First-principles data

Crystal  Symmetry  System  Functional  Surface energy [J/m2]
MgGa2GeN4  I-42m  (100) surface, 6.9 Å film  PET-OMat-S (machine-learned potential)  2.86